DFT results

Q: What does PET-OMAD-S (machine-learned potential) give for a bismuth dopant on an antimony site (Bi_Sb) in Mg₈LaSb₆ (R3̄, No. 148) (1 in every 12 substituted)?
A: The ΔE_sub is 0.39 eV.

Task: estimate the PBEsol result for a gold dopant on a scandium site (Au_Sc) (site 1 of 2) in Sc₂S₃ (Fddd, No. 70) (1 in every 16 substituted).
Answer: ΔE_sub 6.09 eV

Q: What does optB88-vdW give for an yttrium dopant on a lanthanum site (Y_La) (11-fold site) in La₂CoGe₂ (C2/m, No. 12) (1 in every 12 substituted) (remark: doubtful: it includes the strain energy of another functional's geometry)?
A: The ΔE_sub is 0.10 eV.

Task: estimate the r2SCAN result for a gallium dopant on a germanium site (Ga_Ge) (8-fold site) in Y₄Ni₂SnGe₄ (P1̄, No. 2) (1 in every 12 substituted).
Answer: ΔE_sub 0.12 eV

Q: What does optPBE-vdW give for a nickel dopant on a gold site (Ni_Au) (site 1 of 3) in PtAu₃ (Pmm2, No. 25) (1 in every 24 substituted)?
A: The ΔE_sub is 0.26 eV.

Q: What does PET-MAD-S 1.6 (machine-learned potential) give for an antimony dopant on a phosphorus site (Sb_P) (next to 2 Hf and 4 Zr) in ordered Hf₀.₂₅Zr₀.₇₅P (Pm3̄m, No. 221) (1 in every 16 substituted)?
A: The ΔE_sub is 2.08 eV.

Q: What does PET-OMat-S (machine-learned potential) give for a hafnium dopant on a tantalum site (Hf_Ta) in TaAu₅ (Amm2, No. 38) (1 in every 6 substituted)?
A: The ΔE_sub is -1.41 eV.

Q: What does r²SCAN+rVV10 give for a silver dopant on an iridium site (Ag_Ir) in Ti₄MnIr (P4/mmm, No. 123) (1 in every 4 substituted)?
A: The ΔE_sub is 2.44 eV.

Q: What does r²SCAN+rVV10 give for a platinum dopant on a tin site (Pt_Sn) in 2H-SnS₂ (1 in every 9 substituted)?
A: The ΔE_sub is 0.02 eV.

Q: What does LDA give for an indium dopant on a magnesium site (In_Mg) in MgC₂ (P4₂/mnm, No. 136) (1 in every 16 substituted) (remark: doubtful: it includes the strain energy of another functional's geometry)?
A: The ΔE_sub is 2.60 eV.

Q: What does MACE-MPA-0 (machine-learned potential) give for a phosphorus dopant on a sulfur site (P_S) (next to 5 Pb and 1 Sr) in SrPb₃S₄ (Cmmm, No. 65) (1 in every 16 substituted)?
A: The ΔE_sub is 1.59 eV.

Task: estimate the SCAN result for a silicon dopant on an aluminum site (Si_Al) (next to 8 Al and 4 Ti) in TiMoAl₆ (P4/mmm, No. 123) (1 in every 24 substituted) (remark: doubtful: it includes the strain energy of another functional's geometry).
Answer: ΔE_sub 0.05 eV

Q: What does HSE06 give for a carbon dopant on a nitrogen site (C_N) in Al₄NPAs₂ (Pmm2, No. 25) (1 in every 4 substituted) (remark: doubtful: it includes the strain energy of another functional's geometry)?
A: The ΔE_sub is 2.70 eV.

Q: What does OFR2 give for a zinc dopant on a gallium site (Zn_Ga) (4-fold site) in Ga₃S₄ (I4₁/amd, No. 141) (1 in every 12 substituted) (remark: doubtful: it includes the strain energy of another functional's geometry)?
A: The ΔE_sub is -1.03 eV.

Q: What does PBEsol give for Cu substituting for Ru in V5RuGe2 (P-4m2) (1 in 4)?
A: The ΔE_sub is 1.93 eV.

Q: What does r2SCAN give for a silicon dopant on a copper site (Si_Cu) in Cu₂SnTe₃ (Cm, No. 8) (1 in every 10 substituted)?
A: The ΔE_sub is 2.12 eV.